First-principles data

According to HSE06, ordinary Si–O bond in the vicinity of the interface of amorphous HfO2 on amorphous SiO2 (1.3 Å into the amorphous SiO2 from interface 1, total charge 0, reaction: among the atoms of Si-O + NH3, a step that breaks Hf-O, Hf-O, Si-O, Si-N and N-H and forms Si-N and O-H) (remark: one path at one site in one model; may include a change elsewhere in the stack; not checked against measurements) has an energy of the initial state with respect to the neutral site plus free NH3 of 0.41 eV and an E_FS relative to neutral site + NH3(g) of 0.82 eV.